DFT results

- clean Ru(0001) surface, surface Ru atom (bonded to 9 Ru, and to O of the adsorbate; level with the adsorbate-free surface's top heavy atom) beside intact adsorbed BuOH, adsorption density 0.99 nm⁻²: r2SCAN+rVV10 shortest Ru–Ru bond length 2.60 Å, max. Ru-Ru bond distance 2.73 Å, surface–adsorbate Ru–O bond length 2.24 Å